First-principles data

Pd5Sn (C2/m, #12), (010) facet, 8.0 Å thick film by rev-vdW-DF2 -> density of states within about 0.2 eV of the Fermi level 0.862 states/eV per atom
La3GeS2 (Immm, #71) by r2SCAN -> density of states within about 0.2 eV of the Fermi level 0.327 states/eV per atom
La2Pd6Zn (P-3m1, #164) by r2SCAN -> density of states within about 0.2 eV of the Fermi level 0.244 states/eV per atom
NbRuCu (I4mm, #107), (110) facet, 6.8 Å thick film by PBEsol -> density of states within about 0.2 eV of the Fermi level 0.829 states/eV per atom
SrYPt2P2 (P-3m1, #164), (11-20) facet, 8.2 Å thick film by r2SCAN -> density of states within about 0.2 eV of the Fermi level 0.533 states/eV per atom
V4W3 (I4/mmm, #139), (101) facet, 9.1 Å thick film by r²SCAN+SOC -> density of states within about 0.2 eV of the Fermi level 0.995 states/eV per atom
Ti3V2C5, (010) film, about 8 Å thick, with Ta for the outermost Ti by LDA -> density of states within about 0.2 eV of the Fermi level 0.405 states/eV per atom
Sc3VRu4 (P4/mmm, #123), (110) facet, 10.9 Å thick film by r²SCAN+SOC -> density of states within about 0.2 eV of the Fermi level 0.578 states/eV per atom